| Compound | Space group | Theory | Shear modulus [GPa] | Young's modulus [GPa] |
|---|---|---|---|---|
| Sr2SF2 | P-3m1 | r2SCAN | 35 | 87 |
| Zn2SiO4-III | Pnma | r2SCAN | 38 | 100 |